Calculated properties

Within r2SCAN meta-GGA, an O atom (neighbours Ga at 1.98 Å (which has 5 O), Zn at 2.01 Å (4 O), In at 2.11 Å (5 O), In at 2.53 Å (6 O); 2.36 Å from the defect) at interstitial H (charge 0; as H on metal; nearest metals Zn at 1.7 Å, Ga at 2.4 Å, In at 2.7 Å, Zn at 2.8 Å and Ga at 2.9 Å) in amorphous InGaZnO₄ (a-InGaZnO₄) (remark: a learned potential made the glass; the structure isn't a minimum in HSE06; this form is never the stable one in HSE06) is found to have a ¹⁷O a_iso of -67.0 MHz, a ¹⁷O hyperfine tensor eigenvalue closest to zero of -39.0 MHz, a principal value of A(¹⁷O) with the second-largest magnitude of -40.0 MHz and a ¹⁷O hyperfine tensor eigenvalue of greatest magnitude of -122 MHz.